According to RPBE//r²SCAN+rVV10, a neutral N atom on C's site in H-covered 4H-SiC(000-1) (0.98 nm² cell) (remark: r2SCAN+rVV10 missed its lab check) has a segregation energy from the fifth to the third atomic layer (negative if favorable) of 0.12 eV and a segregation energy from the fifth atomic layer to the top atomic layer, with that site's H gone to the gas as ½ H2 (negative if favourable) of -1.50 eV.